First-principles data

Within PBE0-D3(BJ), the gas-phase reaction Zr(NMe2)3(acac) → Zr(NMe2)2(acac) + NMe2 (acac: acetylacetonato) (remark: not checked against measurements) is found to have a bond-breaking enthalpy at 298 K of 278.4 kJ/mol and a molar reaction entropy Δ_rS_m at 298 K and 1 bar of 201 J/(mol K).
the gas-phase reaction InH2(NH2) → InH(NH2) + H was studied in r2SCAN-D4//PBE0-D3(BJ) (remark: not checked against measurements), where its bond-breaking enthalpy at 298 K equals 290.8 kJ/mol.
Within r2SCAN-D4//PBE0-D3(BJ), the gas-phase reaction Ta(allyl)Cl4 → TaCl4 + allyl (remark: not checked against measurements) is found to have a bond-breaking enthalpy at 298 K of 162.6 kJ/mol.
the gas-phase reaction SnCl2(OMe2) → SnCl2 + Me2O was studied in PBE0-D3(BJ) (remark: not checked against measurements), where its bond-breaking enthalpy at 298 K equals 66.7 kJ/mol and its molar reaction entropy Δ_rS_m at 298 K and 1 bar equals 146 J/(mol K).